DFT results

With DFT (LDA), we obtain for MnCo₂ intermetallic (No. 164) a mass per unit volume of 9.833 g/cm3, a mean NN distance of 2.380 angstrom, an a-axis length of 2.393 angstrom, a lattice constant c of 5.882 angstrom and a mean Co-site bond distance (CN = 12) of 2.401 angstrom.
Calculations on CSi₃ (No. 156) with DFT-PBEsol yield a mass per unit volume of 2.744 g/cm3, a mean NN distance of 2.023 angstrom, an a-axis length of 3.376 angstrom, a lattice constant c of 5.902 angstrom and a mean C-site bond distance (CN = 4) of 1.995 angstrom.
With DFT-PBEsol, we obtain for Pb₂TiBiO₆ (lead titanium bismuth oxide) (No. 225) a mass per unit volume of 9.133 g/cm3, a mean NN distance of 2.160 angstrom, an a-axis length of 8.233 angstrom and a mean Pb-site bond distance (CN = 12) of 2.913 angstrom.
Calculations on CoIn₂TiN₄ (cobalt indium titanium nitride) (No. 187) with DFT-PBEsol yield a mass per unit volume of 6.314 g/cm3, a mean NN distance of 2.023 angstrom, an a-axis length of 3.378 angstrom, a lattice constant c of 10.44 angstrom and a mean Co-site bond distance (CN = 3) of 1.950 angstrom.
Calculations on Ti4AlN5 (R-3m) with DFT-PBEsol yield a mass per unit volume of 5.242 g/cm3, a mean NN distance of 2.066 angstrom, an a-axis length of 2.951 angstrom, a lattice constant c of 36.35 angstrom and a mean Ti-site bond distance (CN = 6) of 2.103 angstrom.
With DFT-PBEsol, we obtain for VTa2CN2 (P3m1) a mass per unit volume of 12.33 g/cm3, a mean NN distance of 2.157 angstrom, an a-axis length of 2.904 angstrom, a lattice constant c of 8.349 angstrom and a mean Ta-site bond distance (CN = 6) of 2.207 angstrom.
With DFT-PBEsol, we obtain for RuIr2Ni3Si3 (Amm2) a mass per unit volume of 11.52 g/cm3, a mean NN distance of 2.297 angstrom, an a-axis length of 3.709 angstrom, a b of 9.996 angstrom, a lattice constant c of 5.799 angstrom and a mean Ir-site bond distance (CN = 15) of 2.748 angstrom.
In experiments on CoFe (wairauite, Pm-3m), the density is 8.23 g/cm³ (calculated from X-ray cell). With DFT-PBEsol, we obtain for CoFe (I41/amd) a mass per unit volume of 8.822 g/cm3, a mean NN distance of 2.440 angstrom, an a-axis length of 3.451 angstrom, a lattice constant c of 7.256 angstrom and a mean Co-site bond distance (CN = 12) of 2.482 angstrom.
Calculations on ordered InP₀.₅As₀.₅ (No. 156) with DFT-PBE yield a mass per unit volume of 4.969 g/cm3, a mean NN distance of 2.616 angstrom, an a-axis length of 4.287 angstrom, a lattice constant c of 14.09 angstrom and a mean In-site bond distance (CN = 4) of 2.631 angstrom.
In experiments on Mo (Im-3m), the density is 10.222 g/cm³ (298 K, directly measured density). With DFT-PBE, we obtain for Mo (I4/mmm) a mass per unit volume of 9.882 g/cm3, a mean NN distance of 2.637 angstrom, an a-axis length of 2.637 angstrom, a lattice constant c of 4.637 angstrom and a mean Mo-site bond distance (CN = 12) of 2.863 angstrom.
Calculations on PbZn2I6 (R3m) with PBE+D3(BJ) yield a mass per unit volume of 5.915 g/cm3, a mean NN distance of 2.981 angstrom, an a-axis length of 4.148 angstrom, a lattice constant c of 62.14 angstrom and a mean Zn-site bond distance (CN = 6) of 2.875 angstrom.
With DFT-PBEsol, we obtain for NbSe₂F (No. 38) a mass per unit volume of 4.239 g/cm3, a mean NN distance of 2.223 angstrom, an a-axis length of 4.102 angstrom, a b of 9.899 angstrom, a lattice constant c of 10.41 angstrom and a mean Se-site bond distance (CN = 2) of 2.475 angstrom.